PBEsol against the same mixture relaxed again gives calcite-type AlBO<sub>3</sub> (compare: mixture) an energy above the competing phase assemblage at the GGA-PBEsol level of 4 meV atom⁻¹. PBEsol against the same mixture relaxed again predicts that CoPd<sub>3</sub>Ge<sub>2</sub> (P-62m, No. 189) (compare: mixture) has an energy above the competing phase assemblage at the GGA-PBEsol level of 59 meV atom⁻¹. PBEsol against the same mixture relaxed again predicts that FeCoAu<sub>2</sub> (P4/mmm, No. 123) (compare: mixture) has an energy above the competing phase assemblage at the GGA-PBEsol level of 219 meV atom⁻¹. PBEsol against the same mixture relaxed again predicts that YScFe<sub>2</sub>CoIr (Cm, No. 8) (compare: mixture) has an energy above the competing phase assemblage at the GGA-PBEsol level of -15 meV atom⁻¹. PBEsol against the same mixture relaxed again gives YNbCo (P4/nmm, No. 129) (compare: mixture) an energy above the competing phase assemblage at the GGA-PBEsol level of 6 meV atom⁻¹.